Simulation summary

LaTaSe3 (C2/m) by DFT (r2SCAN) -> ħω_p (intraband, unscreened) 1.92 eV, minimum unscreened ħω_p over polarizations 0.86 eV, energy of the lowest-lying plasmon 16.88 eV, absorptance averaged over the solar spectrum in the opaque limit 70 %, luminous transmittance of a 10 nm thick film 53 %, hyperbolic window width 0.38 eV